Computed values

Si(100)-(2×1) with coadsorbed NH₂ and H (one pair per dimer, all NH₂ along one edge of the dimer row), band of the Si-H stretch of SiH bonded to three Si (one mode per cell) at the reacting site after the step N-H* + SiMe3(NMe2) → N-SiMe3* + HNMe2, 1.2 nm² surface cell; GGA-PBEsol (remark: not checked against measurements; the product may have lower forms); infrared intensity I_⊥ (per cell, field perpendicular to the surface plane): 13 km/mol
As_Si at a Si dangling-bond site backed by three O atoms near the SiO₂/4H-SiC{0001} interface, 4.6 Å deep in amorphous SiO₂ measured from interface 1, SiO₂ on the (0001) Si face of 4H-SiC; HISS (remark: one site in one model; one charge is only metastable; the same calculation in HSE06 missed its lab check); Fermi level above the 4H-SiC VBM at which charge states 0 and -1 have equal formation energy: 4.59 eV
(Zn, Hf)-codoped w-GaN with Zn on 8.33% and Hf on 8.33% of cation sites, (0001) layer biaxially strained by 0%, one quasi-random Ga₄₀Zn₄Hf₄N₄₈ structure, one polar domain; r2SCAN meta-GGA (remark: not checked against measurements); elastic stiffness coefficient c11 (Voigt notation): 327 GPa; elastic stiffness coefficient c12 (Voigt notation): 134 GPa; elastic stiffness coefficient c13 (Voigt notation): 105 GPa; elastic stiffness coefficient c33 (Voigt notation): 333 GPa; elastic stiffness coefficient c44 (Voigt notation): 86 GPa
aniline adsorbed on Mo(110), with half a layer of O in threefold hollows (2×1), molecularly adsorbed at 0.89 per nm²; RPA@PBEsol//r2SCAN+rVV10 (remark: not checked against measurements); E_ads (negative for stable adsorption): -1.29 eV
amorphous InGaZnO₄ with a low mass density of 4.75 g cm⁻³, O atom (bonded to 1 Ga and 2 Zn at 1.80 to 1.97 Å), defect-free, melt-quenched sample 1; r2SCAN meta-GGA (remark: such values missed their lab check; a learned potential made the glass); ¹⁷O quadrupolar coupling constant C_Q: -5.26 MHz; electric field gradient asymmetry parameter: 0.83
a free-standing (011) film of 8 cation layers cut from polar orthorhombic (Pca21) ZrO2, polar axis c, at +3% biaxial strain, bare, faces named by its polarization as cut; r2SCAN+rVV10 (remark: not checked against measurements; the film left that phase as it relaxed, and what it became depends on the search; the k-mesh can miss a band edge); ionization potential of the positively poled surface: 6.31 eV; ionization potential (IP) of the negative polar face: 6.31 eV; electron affinity of the positive polar surface: 2.05 eV; χ (P⁻ surface): 2.05 eV; calculated band-gap energy (counting any surface states): 4.26 eV
vacancy-compensated La-doped Pca2₁ Hf₀.₅Zr₀.₅O₂, La on 6.25% of cation sites and vacancies on 1.56% of O sites, (001) layer strained biaxially by -3%, random alloy modelled by a single Hf₁₅Zr₁₅La₂O₆₃ SQS, no domain walls, long axis as 1 and polarization direction as 3, fluorite taken as the nonpolar reference; DFT-LDA (remark: not checked against measurements; functionals disagree widely); piezoelectric tensor component e33: -0.77 C m⁻²
ferroelectric LiNbO₃, interstitial nickel atom (Niᵢ); DD-RSH-CAM (remark: a lower state may be missing; a charge may not be stable; this method missed its lab check on levels); PL band width W(300 K) for electron capture by the +3 state: 0.71 eV
amorphous Si3N4 with 4.3 NH2 and 4.3 NH per nm², reaction N-H* + Mo(NtBu)2(NMe2)2 → N-Mo(NtBu)2(NMe2)* + HNMe2 (Mo(NtBu)2(NMe2)2 = bis(tert-butylimido)bis(dimethylamido)molybdenum) at a full inhibitor layer of acetic acid (bound by AcOH + NH2* → C2H3O2* + NH3; 4.3 per nm²), less one molecule per cell,, 1.16 nm² cell, gas at 10 Pa; transition-state theory on HSE06-D3(BJ)//r2SCAN+rVV10 (remark: not checked against measurements; an unconfirmed saddle; its edge-sharing tetrahedra may be unusually reactive; one patch of a glass that a learned potential made; the slab has a lower form; with estimated vibrations); Arrhenius activation energy referenced to the adsorbed state at 250 °C: 1.73 eV; decadic logarithm of the rate coefficient in s⁻¹ for reaction out of the adsorbed state at 250 °C: -7.4; log10 k_r (reverse reaction, k_r in s⁻¹) at 250 °C: 10.0; log10 of the reactive sticking probability at 250 °C: -18.3
vacancy-compensated Mn-doped Pca2₁ Hf₀.₅Zr₀.₅O₂, Mn on 9.38% of cation sites and vacancies on 4.69% of O sites, cell and ions relaxed to zero stress, single Zr₁₅Hf₁₄Mn₃O₆₁ SQS cell; DFT-LDA (remark: not checked against measurements); a-axis lattice constant: 5.156 Å; unit-cell dimension along the b axis: 5.001 Å; c lattice parameter: 5.025 Å
Er-substituted m-phase Hf₀.₅Zr₀.₅O₂ (P21/c) with an Er cation fraction of 6.25% and a compensating O-vacancy fraction of 1.56%, cell and ions relaxed to zero stress, single Hf₁₅Zr₁₅Er₂O₆₃ SQS cell; r2SCAN+rVV10; Born effective charge Z* of Er (average): 3.87 e; Born effective charge Z* of Hf (average): 5.14 e; Born effective charge Z* of Zr (average): 5.23 e; Born effective charge Z* of O (average): -2.59 e
InP [F-43m], coherent twin boundary on (111), a rotation twin; r2SCAN with an RPA correction (remark: not checked against measurements); fault energy per unit area: 8.0 mJ/m²
amorphous 3:1:2 indium-gallium-zinc oxide, O atom (bonded to 2 In and 1 Zn; 2.10 Å from the defect) at interstitial H (charge +1; as a hydroxyl; nearest metals Zn at 2.2 Å, Ga at 2.5 Å, In at 2.6 Å, In at 2.9 Å and In at 2.9 Å); r2SCAN meta-GGA (remark: such values missed their lab check; a learned potential made the glass); ¹⁷O quadrupolar coupling constant C_Q: 3.92 MHz; electric field gradient asymmetry parameter: 0.71
the aqueous cleavage of the Si-N bond of Si(NH2)F2-NH2 (a cluster model of silicon nitride) by HF with H3O⁺, 3 further explicit waters, etchant at 1 mol/L, its parts already together, associative path; PBE0-D3(BJ)/SMD//B3LYP-D4 (remark: this method missed its lab check; ωB97M-V's Si-N barriers are far below those from measured etch rates); Gibbs energy of activation at 25 °C taken as the largest increase from the reactants or any preceding minimum: 74.0 kJ mol⁻¹; per-bond log10 TST rate (rate in s⁻¹) for 1 M preassociated etchant at T = 25 °C: -0.2
amorphous SiO₂ with 4.1 OH/nm², reaction O-H* + Ru(tmm)(CO)3 → O-Ru(CO)3(tmm·H)* (Ru(tmm)(CO)3 = tricarbonyl(trimethylenemethane)ruthenium) at a full inhibitor layer of (tert-butyl)(dimethylamino)dimethylsilane (bound by SiMe2(tBu)(NMe2) + H* → SiC6H15* + C2H7N; 2.1 per nm²), A = 1.45 nm², P = 10 Pa; transition-state theory on HSE06-D3(BJ)//r2SCAN+rVV10 (remark: not checked against measurements; from a constrained structure, not a true saddle; one patch of a glass that a learned potential made; the product can fall back, so it assumes a further step that takes 1 s; the slab has a lower form; with estimated vibrations); log10(r_net / s⁻¹) per site at 150 °C, competing reactions neglected: -20.5; log10(r_net / s⁻¹) per site at 250 °C, competing reactions neglected: -19.3; log10(r_net / s⁻¹) per site at 350 °C, competing reactions neglected: -18.5
pristine RuAl(110), F atom (bonded to Mo, and to Ru of the surface) of intact adsorbed MoF6, adsorbed at an areal density of 1.00/nm²; RPBE ΔSCF on r2SCAN+rVV10 geometries (remark: not checked against measurements; partly dissociated, with a bond stretched by over 18%; at best metastable, as a reacted form is lower); chemical shift of the fluorine 1s binding energy relative to fluorine bonded to molybdenum in MoF₆ vapour, corrected by adding the work function of the adsorbate-free surface: -4.04 eV
a 3-atom Rh cluster on bare GaN(10-10), lowest form found, unreacted with the surface; rev-vdW-DF2 (remark: the same calculation in r2SCAN+rVV10 missed its lab check); per-atom dissociation energy of the supported cluster into isolated adatoms: 0.93 eV; energy to remove one atom from the cluster as an isolated adatom: 1.16 eV; ΔE per atom relative to bulk metal: 1.76 eV; energy released per atom on forming the adsorbed cluster from free gas-phase atoms (positive if exothermic): 4.35 eV
AsH3 adsorbed on hydroxylated monoclinic HfO2(-111), with 2.3 terminal OH and 2.3 bridging OH per nm², coverage 0.76 per nm², intact; r2SCAN+rVV10; surface distortion energy: 0.07 eV; deformation energy of the adsorbate: 0.04 eV; interaction energy between the distorted adsorbate and distorted surface: -0.79 eV; dispersion component of the adsorption energy from the nonlocal correlation functional: -0.22 eV; ΔZPE_ads: 0.07 eV; highest harmonic wavenumber of the adsorbate: 2274 cm-1
dissociative ionization of gaseous YCl by electron impact to form Y⁺ + Cl + 2 e⁻; CCSD(T)//ωB97X-D3(BJ) (remark: not checked against measurements; a ground state's spin is unsure); 0 K thermochemical threshold energy: 11.41 eV
reaction Ru(EtCp)* + H* → Ru* + EtCpH* on Ru(0001), EtCpH: 1-ethylcyclopentadiene; rev-vdW-DF2 (remark: the saddle has no imaginary mode on a rigid slab; the saddle is only one stage's, and another may be higher; DFT didn't follow the whole path); r(Ru···C) of the scissile bond in the transition structure: 2.13 Å; C···H distance in the TS geometry (bond making): 1.12 Å; total net Bader charge of the adsorbed species in the TS geometry: -0.45 e; zero-point energy contribution to the forward activation barrier: -0.04 eV
threefold-coordinated Si atom with one dangling bond and three Si neighbours, near the interface between HfSiO₄ and Si(001), 0.5 Å into the Si from interface 2, the lower (001) face of Si against HfSiO4, total charge 0, reaction: Si• + H2 → Si-H + H; r2SCAN + harmonic transition-state theory (remark: one path at one site in one model; the released atom ends up bonded, not free; an end point may not be fully relaxed; more than one step, with one saddle converged; only H's modes are counted; no tunnelling; the same calculation in HSE06 missed its lab check); factor by which the forward reaction is faster with hydrogen than with deuterium at 125 °C: 4.7; factor by which the forward reaction is faster with hydrogen than with deuterium at 400 °C: 2.8
the reaction N(CH3)3* + O* → CH3N(CH2)CH3* + OH* on W(110); r2SCAN+rVV10//rev-vdW-DF2 (remark: not checked against measurements); ΔE_r (each adsorbed species calculated separately): 0.35 eV
Cl-covered Au(111) (0.9 Cl atoms per nm² on the terrace), etch step *AuCl + *Cl → AuCl2(g) (the Au is an adatom, and takes Cl from the terrace), 1.16 nm² supercell; transition-state theory on rev-vdW-DF2//r2SCAN+rVV10 (remark: not checked against measurements; the products lie above the transition state; the saddle may be that of another motion); base-10 logarithm of the rate constant over the barrier, in s⁻¹, at 25 °C: 10.5; base-10 logarithm of the rate constant over the barrier, in s⁻¹, at 250 °C: 11.3; base-10 logarithm of the rate constant over the barrier, in s⁻¹, at 600 °C: 11.8
4H-SiC, silicon–carbon divacancy (V_Si–V_C), Si_h–C_k site pair, total magnetization 1 μ_B (q = +1) and 2 μ_B (q = 0); HSE06 + one-dimensional multiphonon theory (remark: the spin is unsure; may be a broken-symmetry spin state; other routes probably dominate; such values missed their lab check badly, and real capture can be far faster); direct NMP hole capture cross section, 300 K, charge state 0: 1.9e-18 cm²; direct NMP hole capture cross section, 150 K, charge state 0: 1.7e-18 cm²; direct NMP hole capture cross section, 450 K, charge state 0: 2.9e-18 cm²; hole capture coefficient C_p at 300 K by direct multiphonon capture, initial charge state 0: 1.7e-11 cm³/s; local Arrhenius activation energy of the cross-section for capturing a hole at charge 0, near 300 K: 0.02 eV
alpha-Al2O3 [R-3c], As on Al's site, charge -3, spin 1/2, about C1 symmetry, nucleus: O with 3 Al at 1.77 to 1.84 Å, 2.35 Å from the atom with the most spin; r2SCAN on HSE06 geometries (remark: this charge is never the stable one); quadrupolar coupling constant χ of oxygen-17: 3.37 MHz; N↑ − N↓ in the atom's Voronoi cell: 0.104 electrons
neutral Ta atom interacting with a neutral Bi atom in vacuum, lowest electronic state found, head-on collision, vs. center-of-mass energy; scalar-relativistic LDA (remark: not checked against measurements; lacks spin-orbit coupling, which matters here); distance of closest approach r_0 at E = 1 eV: 1.999 Å; distance of closest approach r_0 at E = 3 eV: 1.934 Å; distance of closest approach r_0 at E = 10 eV: 1.788 Å; distance of closest approach r_0 at E = 30 eV: 1.572 Å; distance of closest approach r_0 at E = 100 eV: 1.291 Å
monoclinic ZrO₂ of space group P21/c doped with Y (12.5% of cation sites) and Ti (6.25% of cation sites), compensated by vacancies on 3.12% of O sites, cell and ions relaxed to zero stress, single Zr₂₆Y₄Ti₂O₆₂ SQS cell; r2SCAN+rVV10; mean static relative permittivity at constant strain: 20.5; smallest principal static relative permittivity, strain-clamped: 16.5; ε_2^S (static, ε_1^S ≤ ε_2^S ≤ ε_3^S, principal values): 21.0; largest principal static dielectric constant at fixed strain: 24.0
MgO [Fm-3m], As migration by the interstitial mechanism, path: the lowest for long-range travel, charge +3; r2SCAN meta-GGA (remark: not checked against measurements); ΔP_min, lowest principal value of the transition-state elastic dipole tensor less the orientational average of the ground-state one (P > 0 for expansion): -8.1 eV; second-largest eigenvalue of the migration dipole tensor P_sad − ⟨P_gs⟩, ground state averaged over its orientations, positive sign for dilation: 7.3 eV; largest principal value of the saddle-point elastic dipole tensor relative to the orientationally averaged ground-state dipole tensor (positive for lattice expansion): 13.7 eV
antipolar orthorhombic (Pbca) Hf0.5Zr0.5O2 with Ga on 12.5% of the cation sites and compensating vacancies on 3.12% of the O sites, stress-free, one quasi-random Hf14Zr14Ga4O62 cell; DFT-LDA (remark: not checked against measurements); relative energy (polar Pca2_1 phase = 0): 13.5 meV per formula unit
a-Si₂N₂O, reaction Si-O + HBr → Si-Br + H-O of one molecule with one Si-O bond, lowest obtained in a survey of bonds of the same type; r2SCAN on r2SCAN+rVV10 geometries (remark: barely checked against measurements; a learned potential made the glass; probably about 0.2 eV too low, to judge by coupled cluster on molecules; the attacked bond doesn't fully break); energy of the transition state with respect to the separated reactants (free molecule and glass): 0.91 eV
the gas-phase reaction IrCl3 + H2 → IrHCl2 + HCl; ωB97M(2)//PBE0-D3(BJ) (remark: not checked against measurements); heat of reaction at 298 K (ΔH, negative if exothermic): -27.5 kJ mol⁻¹
the reaction Ta(N(CH3)2)2(NH)* → Ta(N(CH3)2)2* + NH* on N-terminated ε-TaN(10-11); RPBE//rev-vdW-DF2 (remark: the saddle has no imaginary mode on a rigid slab; the barrier may be too low, as DFT didn't follow the whole path); activation energy (E_a) relative to the adsorbed reactant state: 1.23 eV